Computed values

[r2SCAN] ZrHfO4 (Pc), N_{O}-W_{Hf}, an ordered alloy, in its lowest form at each charge (remark: not checked against measurements): relaxation volume (charge state +1, electron reservoir at the VBM) = -2.4 Å3, relaxation volume ΔV_rel of the +1 charge state, Fermi energy at the conduction band edge = -0.3 Å3, slope of defect formation energy vs. (001) biaxial tensile strain, charge state +1, Fermi level at VBM = 28 meV/%, slope of defect formation energy vs. tensile strain, uniaxial stress along [100], charge +1, Fermi level at the valence band edge = -28 meV/%
[harmonic transition-state theory on optB88-vdW//rev-vdW-DF2] the reaction Hf(N(CH3)2)3(NH2)(Cp)* + H* → Hf(N(CH3)2)2(NH2)(Cp)* + HN(CH3)2* on Hf/N-terminated HfN(100) (remark: the same calculation in rev-vdW-DF2 missed its lab check on barriers; a much lower path may exist): lg(kf/s⁻¹) at 200 °C, site-normalised, unit coverages = -8.1, lg(kf/s⁻¹) at 300 °C, site-normalised, unit coverages = -4.3, lg(kf/s⁻¹) at 400 °C, site-normalised, unit coverages = -1.7, log10 of the reverse rate constant in s⁻¹ at 300 °C, per site at unit coverages = -3.1
[TASK] interstitial oxygen near the SiO2/Si(001) heterointerface, 7.0 Å into the Si from interface 1, bonded to 2 Si at charge 0 (remark: one site in one model; shallow levels aren't counted): equilibrium charge state for any Fermi level position in the Si gap = 0.00 e
[RPBE//rev-vdW-DF2] reaction Ni(iPr-amd)2* + H* → Ni(iPr-amd)* + HiPr-amd* on Al-terminated Ni2Al3(10-11), HiPr-amd: N,N'-diisopropylacetamidine, iPr-amd: N,N'-diisopropylacetamidinate (remark: this method puts whole depositions too far uphill): reaction energy at infinite separation of the adsorbed species = -0.92 eV
[r2SCAN] In-Zn-O in the amorphous phase (In:Zn at. ratio 1:1), Zn atom (bonded to 4 O at 1.89 to 1.98 Å), defect-free, quenched sample 7 (remark: such values missed their lab check; a learned potential made the glass; the sign means little, as η is near 1): ⁶⁷Zn quadrupole coupling constant (C_Q) = -13.1 MHz, quadrupole asymmetry parameter η = 0.93
[r2SCAN with HSE06 band edges] cubic AlGa3P4 (P-43m), Nb_{Al} defect, an ordered alloy, with the pure elements as reservoirs (remark: not checked against measurements): ΔHf (EF = E_VBM + Eg/2) = 2.00 eV, stable charge state q at midgap EF = 0.00 e
[LC-ωPBE-D3(BJ)/SMD//B3LYP-D4] aqueous silicon oxynitride etch step in which water breaks the Si-O bond of the model cluster Si(NH2)2(OH)-OSiH3 with the help of NH3, 3 further explicit waters, etchant at 1 mol/L, a second alternative to the lowest path found, associative path (remark: this method missed its lab check): Gibbs free energy barrier at 25 °C (largest rise from the reactants or any preceding minimum) = 83.8 kJ/mol
[r2SCAN] amorphous In-Ga-Zn oxide (In:Ga:Zn = 1:1:2), Zn atom (bonded to 4 O; to 5 O without the defect; 2.90 Å from the defect) at interstitial H (charge -1; as H on metal; nearest metals Zn at 1.6 Å, Ga at 1.8 Å, Zn at 2.9 Å, Ga at 3.0 Å and Ga at 3.3 Å) (remark: not checked against measurements; a learned potential made the glass; usually not the lowest form at this charge; includes a lasting rearrangement of the glass; without the cell's charged background, about 0.2 eV higher per unit of positive charge; with the core hole its sign may differ): ΔEB(Zn 1s, initial state) with respect to the pristine-film Zn average = -0.42 eV, Zn 1s binding energy shift without final-state effects, relative to the same atom in the absence of the defect = -0.12 eV